Q: What does ωB97M-V/SMD//B3LYP-D4 give for the aqueous oxidation of the Si-Ge bond of SiH(GeH3)2-GeH3 (a cluster model of SiGe) by H2SO5 (3 further explicit waters, etchant at 1 mol/L, its parts already together, one-step oxidation) (remark: this method missed its lab check; the change with temperature is unreliable; ωB97M-V's barriers for Ge and SiGe are far above those from measured etch rates)?
A: The Gibbs energy of activation at 80 °C taken as the largest increase from the reactants or any preceding minimum is 153.3 kJ/mol, the log₁₀(k_TST/s⁻¹) per bond (80 °C, [preassociated etchant] = 1 M) is -9.8, the Gibbs energy of activation at 130 °C taken as the largest increase from the reactants or any preceding minimum is 162.8 kJ/mol and the log₁₀(k_TST/s⁻¹) per bond (130 °C, [preassociated etchant] = 1 M) is -8.2.

Task: estimate the DFT (PBEsol) result for the band of the bend of GeH bonded to three Si (2 modes per cell) at the reacting site after the step NH3(g) → NH2* + H* (at neighbouring atoms of two dimers in one row (bare Ge and bare Ge)) on clean 2×1-reconstructed Si(001) surface (supercell cross-section 2.4 nm²) (remark: the product may have lower forms).
Answer: harmonic band position averaged over modes with intensities as weights 528 cm⁻¹

Task: estimate the DFT (r2SCAN) result for an O atom (bonded to 3 Ga at 1.84 to 1.89 Å) (the 3rd highest in coupling of 4 such) in glassy Ga2O3 (quenched, defect-free, sample ID 5) (remark: such values missed their lab check; a learned potential made the glass).
Answer: NQCC C_Q for ¹⁷O 5.87 MHz and EFG tensor asymmetry 0.44

Q: What does ωB97X-D3(BJ) give for the reactant complex of the gas-phase protolysis Hf(N(CH3)2)3Cp + HCOOH → Hf(N(CH3)2)2(HCOO)Cp + HN(CH3)2 (spin multiplicity 1)?
A: The Hf-N internuclear distance for the bond broken in going from reactants to products is 2.15 Å, the Hf-N MBO (bond broken on reaction) is 0.70, the H-O internuclear distance for the bond broken in going from reactants to products is 1.07 Å, the H-O MBO (bond broken on reaction) is 0.74, the Hf–O separation for the bond created by the reaction is 3.97 Å and the Hf–O Mayer BO (bond made in the reaction) is 0.05.

Task: estimate the DD-PBE0 on HSE06 geometries result for a La–Ta defect pair (La_Hf–Ta_Hf) in HZO in #7 (polar orthorhombic phase, Hf and Zr in alternate (001) planes, charge +1, spin 1/2, about C1 symmetry, nucleus: Zr with 7 O at 2.01 to 2.33 Å, 2.1 Å from the atom with the most spin) (remark: a lower, rearranged state exists; the isotropic part is numerically unsure by about 3 MHz; the isotropic part lacks core polarization).
Answer: isotropic component of the ⁹¹Zr hyperfine tensor 13.9 MHz

Task: estimate the hybrid DFT (HSE06) result for Cd on a lattice site (Cd_Ge) in diamond-cubic germanium (most stable configuration of each charge state).
Answer: minimum principal component of the elastic dipole tensor for q = 0 (positive = expansive) 2.6 eV, middle principal value of the elastic dipole tensor Pij at q = 0 (positive = expands the crystal) 2.6 eV and highest principal component of the elastic dipole tensor, P_max (charge state 0, positive for expansion of the host) 10.1 eV

Task: estimate the r2SCAN+rVV10 result for the reaction Sn-O + NH3 → Sn-NH2 + H-O of one molecule with one Sn-O bond in amorphous SnO2 (at one 2.07 Å bond picked as typical, with the attacked Sn bonded to 5 O, and the leaving O to 3 Sn at angles of 113° and 128° to the bond, with the molecule beside it, before it reacts) (remark: a learned potential made the glass; other bonds change too).
Answer: partial charge of the attacked tin from Bader analysis 2.55 e, Bader charge q(O) of the leaving atom -1.24 e, Bader charge q of the N from the incoming molecule -1.45 e and Bader charge on the transferred H atom 0.52 e

Task: estimate the DFT (r2SCAN) result for O interstitial in amorphous InGaZnO4 (at a site where it rests at charge 0 as a peroxide ion, with O bonded to Ga at 2.04 Å, Zn at 2.16 Å, In at 2.27 Å, and O bonded to Ga at 2.06 Å, Ga at 2.15 Å, In at 2.42 Å) (remark: a learned potential made the glass; not checked against measurements, and a related check on crystals missed; one site in one model; includes a lasting rearrangement of the glass).
Answer: E(0/2-) - E_VBM 0.60 eV

Task: estimate the hybrid DFT (HSE06) result for an O vacancy near the interface of HfO2/SiO2 on Si(001) (3.6 Å into the amorphous HfO2 from interface 3, the second SiO2/HfO2 interface, bonded to 3 hafnium atoms) (remark: one site in one model; this method missed its lab check).
Answer: isotropic 177Hf hyperfine splitting constant of the atom bearing the most spin density, in the +1 charge state 435.8 MHz

Q: What does optB88-vdW//rev-vdW-DF2 give for Ti(N(CH3)2)2Cl2 adsorbed on Si-terminated C54-TiSi2(111) precovered with 5.1 I per nm² (cell cross-section 1.36 nm^2) (remark: the same calculation in rev-vdW-DF2 missed its lab check on clean surfaces)?
A: The adsorption energy (negative values indicate binding) is -0.85 eV.

Task: estimate the TASK on r2SCAN geometries result for wurtzite CdS (P63mc) with Cl on 1.39% of the S sites (2.8×10²⁰ cm⁻³) (periodic array of neutral dopants, at the undoped r2SCAN+rVV10 lattice, no spin-orbit coupling) (remark: not checked against measurements).
Answer: Fermi energy measured from the bottom of the conduction band 0.566 eV

Task: estimate the rev-vdW-DF2 result for SiH4* on Si-terminated tetragonal WSi2(112) with F* preadsorbed at 16.9 nm⁻² (cell cross-section 1.24 nm^2) (remark: the surface itself rearranges; the layer has a lower arrangement that the search missed; may include a further rebuilding of the surface).
Answer: silicon–hydrogen bond length in the adsorbate 1.49 Å

Q: What does PBE0-D3(BJ)/SMD//B3LYP-D4 give for HF/H3PO4-induced Si–O scission in Si(OH)F2-OSi(OH)3 (a cluster mimicking SiO2) in aqueous medium (reactants plus 3 explicit H2O, preformed etchant complex conc. 1 M, associative mechanism) (remark: this method missed its lab check)?
A: The ΔG of the reactant complex vs. separated reactants (25 °C) is 4.2 kJ/mol, the activation free energy ΔG‡ from the isolated reactants to TS1 at 25 °C (H transfer with formation of the Si-F bond) is 30.3 kJ/mol, the relative Gibbs energy of intermediate 1 (adduct, 25 °C, separated reactants = 0) is -0.4 kJ/mol, the free energy of intermediate 2 (an adduct) with respect to the isolated reactants at 25 °C is 34.1 kJ/mol, the Gibbs free energy of TS3 (Si-O bond cleavage) relative to the separated reactants at 25 °C is 35.2 kJ/mol and the Gibbs free energy of the product complex relative to the separated reactants at 25 °C is 26.1 kJ/mol.

Q: What does RPBE//rev-vdW-DF2 give for (CH3)2NNH2* on Mo(110) at an EtCp precoverage of 2.3 nm⁻² (cell cross-section 1.75 nm^2) (remark: the same calculation in rev-vdW-DF2 missed its lab check on clean surfaces; the clean surface's cell may differ in width)?
A: The change in adsorption energy relative to the clean surface (positive = weaker binding) is 1.13 eV.

Task: estimate the DD-r2SCAN result for an As self-interstitial (As_i) in cubic gallium(III) arsenide (net magnetization 0 μB (q = +1), 1 μB (q = 0), metastable geometry for q = 0) (remark: one vibration describes it poorly; from an extrapolated curve; such values missed their lab check).
Answer: Huang-Rhys parameter for charge state 0, from the relaxed geometry of charge state +1 43

Q: What does r2SCAN+rVV10 give for the reaction Zn-O + CH3OH → Zn-OCH3 + H-O of one molecule with one Zn-O bond in Zn2SiO4 with an amorphous structure (barrier top at a typical 1.97 Å bond, attacked Zn 4-fold coordinated by O, leaving O bound to 1 Si and 2 Zn at 117° and 130° to the bond) (remark: a learned potential made the glass; other bonds change too; leaves out any barrier to the bond's final parting)?
A: The partial charge of the attacked zinc from Bader analysis is 1.32 e, the Bader charge q(O) of the leaving atom is -1.45 e, the Bader charge q of the O from the incoming molecule is -1.21 e and the Bader charge on the transferred H atom is 0.67 e.

Q: What does r2SCAN-D4//ωB97X-D3(BJ) give for the gas-phase reaction TaH(CH3)2Cl2 + H2 → TaH2(CH3)Cl2 + CH4 (remark: the same calculation in ωB97M-V missed its lab check on transition metals' reaction enthalpies)?
A: The ΔHr(T = 298 K) is -4.6 kJ/mol.

Task: estimate the r2SCAN+rVV10 result for a single Ag adatom on TiN(111), with a full layer of NH in the places of the next N (remark: this method missed its lab check on barriers; an idealized termination).
Answer: surface migration energy by the hopping mechanism, easiest direction 0.027 eV

Task: estimate the r2SCAN+rVV10 result for polar o-HfO2 with 12.5% of the cations replaced by Tb and 3.12% of the O sites left vacant as compensation (zero pressure, single Hf28Tb4O62 SQS realization, uniform (no nucleation or domain walls) switching through the tetragonal phase) (remark: not checked against measurements).
Answer: ferroelectric switching energy barrier 42.1 meV per formula unit, energy of the switched state referenced to the as-built state, dopants staying on the same sites 38.5 meV per formula unit and Psp (half the switching charge along c) 37.2 μC cm⁻²

Q: What does HSE06 ΔSCF on r2SCAN+rVV10 geometries give for an Al atom (bonded to 3 Cl, and to F of the surface) of intact adsorbed AlCl3 on fluorinated m-HfO2(-111) at a coverage of 18.3 F atoms nm⁻² (adsorbed at a surface density of 0.76 × 10¹⁴ per cm²) (remark: not checked against measurements; the surface is metastable, as it has a lower form; a bond of the surface opens)?
A: The ΔEB(Al 2p3/2) relative to Al bound to 3 Cl in AlCl3(g) is -0.43 eV.

Task: estimate the ωB97M-V//ωB97X-D3(BJ) result for the gas-phase protolysis Nb(NH2)F4 + NH3 → Nb(NH2)2F3 + HF (remark: this method missed its lab check on transition metals' reaction enthalpies).
Answer: ΔHr(T = 298 K) 74.2 kJ/mol, reaction free energy ΔG at 100 °C and 1 bar 75.7 kJ/mol, reaction free energy ΔG at 200 °C and 1 bar 75.7 kJ/mol, reaction free energy ΔG at 300 °C and 1 bar 75.4 kJ/mol and reaction free energy ΔG at 400 °C and 1 bar 74.8 kJ/mol

Task: estimate the r2SCAN+rVV10//rev-vdW-DF2 result for Al(N(CH3)2)3 adsorbed on Al/Ni-terminated NiAl(110) precovered with 21.9 Ni per nm² (cell cross-section 1.64 nm^2) (remark: the same calculation in rev-vdW-DF2 missed its lab check on clean surfaces; may include the slab's own magnetism; the program warned about an electronic state).
Answer: adsorption energy (negative values indicate binding) -4.25 eV and change in adsorption energy relative to the clean surface (positive = weaker binding) -1.50 eV

Task: estimate the r2SCAN+rVV10//rev-vdW-DF2 result for the reaction Ru(acac)2(CO)2* → Ru(acac)2(CO)* + CO* on Ru(10-15) precovered with 5.9 CO per nm² (1.69 nm² cell, acac: acetylacetonate) (remark: the same calculation in rev-vdW-DF2 missed its lab check on clean surfaces' barriers).
Answer: Ea from the adsorbed reactant 0.01 eV

Task: estimate the r2SCAN on r2SCAN+rVV10 geometries result for an O atom (in C5HF6O2; bonded to C, and to In of the surface; accepting an H bond from O; one of 2 alike) of reacted hexafluoroacetylacetone (enol) (split into C5HF6O2 (on In) and H (on O)) on hydroxyl-terminated bixbyite In2O3(111) with 3.4 bridging OH groups per square nanometer (adsorbed at a surface density of 0.56 × 10¹⁴ per cm²) (remark: other products may be lower).
Answer: Bader charge on O in the ground state -1.22 e, QTAIM charge of O in the presence of the core hole, including the hole's charge -0.74 e, change in adsorbate Bader electron population from the ground state to the core-hole state (overestimates electron transfer) 0.26 and range of initial-state O 1s core-level shifts among like atoms (max − min) 0.20 eV

Task: estimate the optB88-vdW on rev-vdW-DF2 geometries result for an ordered monolayer of the alcohol C12H26O (R-OH → RO* + H*, R = dodecyl, H* on a surface anion) on clean AlN(10-10) surface (molecules packed at 3.24 per nm², 1 to a cell) (remark: this kind of calculation missed its lab check; such changes were mostly too negative).
Answer: work function shift ΔΦ on coating (vacuum-level step, excluding band bending) -0.01 eV

Task: estimate the DFT (r2SCAN) result for SiO2 in P41212 (α-cristobalite structure, in tension along [110], other stresses relaxed) (remark: the structure may change to another form before the highest stress; past the first instability in r2SCAN).
Answer: stored elastic energy at 15% elongation 63.5 meV atom⁻¹, stored elastic energy at 15.3% elongation 66.4 meV atom⁻¹, stored elastic energy at 15.6% elongation 69.5 meV atom⁻¹, stored elastic energy at 16.2% elongation 75.9 meV atom⁻¹, stored elastic energy at 17.5% elongation 90.1 meV atom⁻¹ and stored elastic energy at 20% elongation 123.6 meV atom⁻¹

Q: What does r2SCAN+rVV10 give for the reaction Si-N + H2 → Si-H + H-N of one molecule with one Si-N bond in Si4O5N2 with an amorphous structure (pre-reaction complex at a typical Si–N bond (1.73 Å), Si coordinated by 2 O and 2 N, leaving N coordinated by 3 Si, angles to the bond 131° and 131°) (remark: a learned potential made the glass)?
A: The separation between the Si under attack and the departing N is 1.73 Å, the d(Si–H) between the attacked atom and the attacking atom from the molecule is 5.61 Å, the d(H_attacking–H_transferred) is 0.75 Å and the distance between the leaving-group nitrogen and the transferring hydrogen is 4.59 Å.

Q: What does ωB97M-V//r2SCAN+rVV10 give for the etch step *ZnCl + HCl(g) → *ZnCl-Cl + H (on 1 S) (HCl splitting its H-Cl bond; once the site has reacted with 1 HCl) on bare ZnS(110) of the F4̄3m zinc-blende polymorph (1.22 nm^2 surface supercell) (remark: not checked against measurements; a barrierless path may exist; a higher saddle may lie on the way; the saddle covers only a later part of the step)?
A: The intrinsic barrier from the adsorbed state is 0.42 eV and the energy of the transition state relative to the isolated reactants is -0.13 eV.

Task: estimate the harmonic transition-state theory on optB88-vdW//rev-vdW-DF2 result for dissociation of Ir(acac)(CO)2* into Ir(CO)2* and acac* on Ir(111) holding 7.4 O adatoms per nm² (1.61 nm² cell, acac: acetylacetonate) (remark: the same calculation in rev-vdW-DF2 missed its lab check on clean surfaces' barriers; the barrier may be far too high, as the path may not begin at the reactant's lowest pose; DFT didn't follow the whole path; may be too fast, as any rise to the separated fragments isn't counted).
Answer: log10 of the forward rate coefficient in s⁻¹ at 200 °C -2.8, log10 of the forward rate coefficient in s⁻¹ at 300 °C 0.0, log10 of the forward rate coefficient in s⁻¹ at 400 °C 2.0 and common logarithm of the reaction probability per surface collision from the gas phase at 300 °C, layer blocking not included -2.8

Q: What does r2SCAN+rVV10 give for a shorted capacitor of polar (Pca21) Hf0.5Zr0.5O2 (001) between Si-ended CoSi2(001) electrodes (8 cation planes thick, ordered alloy, fluorite-type CoSi2 strained to fit the film, abrupt single-domain model, polarization counted from cubic fluorite, with 1/2 F added for each outermost cation at its top interface, polarized away from the top interface, at the interface that the polarization points away from) (remark: not checked against measurements; the electrode is strained by up to 5.1%; an electrode reconstructed)?
A: The number of contacts per unit area between film O and electrode Si atoms is 7.6 per nm², the shortest O(film)–Si(electrode) distance is 1.68 Å, the average O–Si contact length (O in the film, Si in the electrode) is 1.69 Å, the number of contacts per unit area between film F and electrode Si atoms is 3.8 per nm², the shortest F(film)–Si(electrode) distance is 1.74 Å and the average F–Si contact length (F in the film, Si in the electrode) is 1.74 Å.

Q: What does rev-vdW-DF2 give for P* on Al-terminated Al3Ti(110) (1.4 P/nm², most stable site) (remark: this method missed its lab check on pure metals)?
A: The energy change on dissociating gaseous PH3 into one P adatom and 3/2 H2(g) (negative if energy is released) is -1.05 eV.

Q: What does PBE0-D3(BJ)/SMD//B3LYP-D4 give for the HF-mediated oxidation of the Ge-H linkage of cluster Ge(SiH3)3-H (SiGe model) by H2O2 in H2O (3 extra waters included explicitly, relative to the preassociated etchant at 1 M, single-step oxidation path) (remark: this method missed its lab check; the change with temperature is unreliable; B3LYP-D4 and ωB97M-V disagree, so the saddle may be misplaced; ωB97M-V's barriers for Ge and SiGe are far above those from measured etch rates)?
A: The log₁₀(k_TST/s⁻¹) per bond (80 °C, [preassociated etchant] = 1 M) is -5.5.